Simulation summary

r²SCAN+rVV10 predicts that K₂HgTe₂ (#55) has a density of 4.64 g/cm³ and a cohesive energy of 2.37 eV/atom. Experiment gives CaGa2Se4 (BaIn2Se4 type, Fddd) a density of 4.68 g/cm³ (directly measured density). r²SCAN+rVV10 gives CaGa₂Se₄ (#97) a density of 4.73 g/cm³ and a cohesive energy of 3.87 eV/atom. When LaBO3 (high-temperature monoclinic, P21/m) is measured, the density is 5.12 g/cm³ (X-ray density). DFT-PBE predicts that LaBO₃ (#19) (no spin) has a density of 4.68 g/cm³ and a cohesive energy of 7.03 eV/atom. r²SCAN+rVV10 gives RbAuBr₃ (#12) (no spin) a density of 5.33 g/cm³ and a cohesive energy of 2.76 eV/atom. DFT-PBE gives Gd₂CSe (#166) a density of 8.04 g/cm³, a cohesive energy of 5.53 eV/atom and a states at Fermi level of 0.03 per eV per atom. Experimentally, As2S3 (auripigment (orpiment), P21/c) has a density of 3.49 g/cm³. Experimentally, As2S3 (phase not stated) has a cohesive energy of 3.32 eV per atom (heats of formation). r²SCAN+rVV10 predicts that As2S3 (P63cm) has a density of 3.19 g/cm³, an energy above competing phases of 26 meV/atom and a cohesive energy of 3.22 eV/atom. DFT-PBE predicts that Ca₆MgPt₃ (#186) has a density of 5.14 g/cm³, an energy above competing phases of 49 meV/atom, a cohesive energy of 3.65 eV/atom and a states at Fermi level of 0.52 per eV per atom. DFT-r2SCAN gives Cs2Au2CdAs2 (C2/m) a density of 5.50 g/cm³ and a cohesive energy of 2.66 eV/atom.